Task: estimate the transition-state theory on r²SCAN+rVV10 result for an isolated Mo adatom on Al(111) under 1.5% biaxial compressive strain (remark: not checked against measurements; a lower site may have been missed; functionals disagree on its spin; only a scale, as the barrier is under 3 kT).
Answer: per-path rate constant for hopping in the lowest-barrier direction at 100 °C 1.7e+11 s⁻¹, per-path rate constant for hopping in the lowest-barrier direction at 250 °C 4e+11 s⁻¹ and per-path rate constant for hopping in the lowest-barrier direction at 400 °C 6.4e+11 s⁻¹

Q: What does transition-state theory on r²SCAN+rVV10 give for a single Sn adatom on Rh(100) (remark: this method missed its lab check on barriers; the program warned about an electronic state)?
A: The per-path rate constant for hopping in the lowest-barrier direction at 25 °C is 0.52 s⁻¹, the per-path rate constant for hopping in the lowest-barrier direction at 100 °C is 190 s⁻¹, the per-path rate constant for hopping in the lowest-barrier direction at 250 °C is 150000 s⁻¹ and the per-path rate constant for hopping in the lowest-barrier direction at 400 °C is 6.3e+06 s⁻¹.

Q: What does transition-state theory on PBEsol give for an adsorbed Mn monomer on Pt(111) stretched biaxially by 1.5% (remark: not checked against measurements)?
A: The per-path rate constant for hopping in the lowest-barrier direction at 25 °C is 5.9e+09 s⁻¹, the per-path rate constant for hopping in the lowest-barrier direction at 100 °C is 2e+10 s⁻¹ and the per-path rate constant for hopping in the lowest-barrier direction at 250 °C is 8.2e+10 s⁻¹.

Q: What does transition-state theory on PBEsol with r²SCAN+rVV10's prefactor give for a single Rh adatom on W(100) (remark: the same calculation in r2SCAN+rVV10 missed its lab check on barriers)?
A: The per-path rate constant for hopping in the lowest-barrier direction at 25 °C is 6.8e-08 s⁻¹, the per-path rate constant for hopping in the lowest-barrier direction at 100 °C is 0.00055 s⁻¹, the per-path rate constant for hopping in the lowest-barrier direction at 250 °C is 16 s⁻¹ and the per-path rate constant for hopping in the lowest-barrier direction at 400 °C is 4600 s⁻¹.

Q: What does transition-state theory on RPBE with r²SCAN+rVV10's prefactor give for an isolated Ti adatom on Cu(111) under 3% biaxial compressive strain (remark: not checked against measurements; only a scale, as the barrier is under 3 kT)?
A: The per-path rate constant for hopping in the lowest-barrier direction at 25 °C is 1.2e+12 s⁻¹, the per-path rate constant for hopping in the lowest-barrier direction at 100 °C is 1.3e+12 s⁻¹, the per-path rate constant for hopping in the lowest-barrier direction at 250 °C is 1.4e+12 s⁻¹ and the per-path rate constant for hopping in the lowest-barrier direction at 400 °C is 1.4e+12 s⁻¹.

Q: What does transition-state theory on RPBE with r²SCAN+rVV10's prefactor give for a single Fe adatom on Ir(111) (remark: the same calculation in r2SCAN+rVV10 missed its lab check on barriers)?
A: The per-path rate constant for hopping in the lowest-barrier direction at 25 °C is 3.1e+08 s⁻¹, the per-path rate constant for hopping in the lowest-barrier direction at 100 °C is 2e+09 s⁻¹, the per-path rate constant for hopping in the lowest-barrier direction at 250 °C is 1.6e+10 s⁻¹ and the per-path rate constant for hopping in the lowest-barrier direction at 400 °C is 5.1e+10 s⁻¹.

Task: estimate the transition-state theory on PBEsol with r²SCAN+rVV10's prefactor result for a single W adatom on Mo(110) with Mg in a quarter of its top layer (remark: not checked against measurements; the added element's arrangement is assumed).
Answer: per-path rate constant for hopping in the lowest-barrier direction at 25 °C 1.3e-27 s⁻¹, per-path rate constant for hopping in the lowest-barrier direction at 100 °C 1.2e-19 s⁻¹, per-path rate constant for hopping in the lowest-barrier direction at 250 °C 1.5e-10 s⁻¹ and per-path rate constant for hopping in the lowest-barrier direction at 400 °C 1.6e-05 s⁻¹

Q: What does transition-state theory on RPBE with r²SCAN+rVV10's prefactor give for an adsorbed Ti monomer on Ru(0001) stretched biaxially by 3% (remark: not checked against measurements)?
A: The per-path rate constant for hopping in the lowest-barrier direction at 25 °C is 6.2e+06 s⁻¹, the per-path rate constant for hopping in the lowest-barrier direction at 100 °C is 9.6e+07 s⁻¹, the per-path rate constant for hopping in the lowest-barrier direction at 250 °C is 2.2e+09 s⁻¹ and the per-path rate constant for hopping in the lowest-barrier direction at 400 °C is 1.2e+10 s⁻¹.

Q: What does transition-state theory on HSE06//r²SCAN+rVV10 with r²SCAN+rVV10's prefactor give for an individual Bi adatom on the (2×1) reconstruction of Si(100) with all dimer atoms singly Cl-terminated (remark: the same calculation in r2SCAN+rVV10 missed its lab check on barriers; the adatom is metastable, as it's lower once it enters or rearranges the surface; only a scale, as the barrier is under 3 kT)?
A: The per-path rate constant for hopping in the lowest-barrier direction at 25 °C is 3.3e+11 s⁻¹, the per-path rate constant for hopping in the lowest-barrier direction at 100 °C is 3.4e+11 s⁻¹, the per-path rate constant for hopping in the lowest-barrier direction at 250 °C is 3.4e+11 s⁻¹ and the per-path rate constant for hopping in the lowest-barrier direction at 400 °C is 3.5e+11 s⁻¹.